Computed values

bare Co(0001) surface, surface Co atom (bonded to 9 Co, and to I of the adsorbate; 0.1 Å above the adsorbate-free surface's top heavy atom; one of 2 alike) beside intact adsorbed EtI, θ = 1.19 nm⁻² | RPBE ΔSCF on r2SCAN+rVV10 geometries (remark: its lab check passed, but had no case like this; at best metastable, as a reacted form is lower; about the mean of a spin-split line) | cobalt 2p3/2 core-electron binding energy shift (ΔCEBE) from the same level in the substrate: -0.17 eV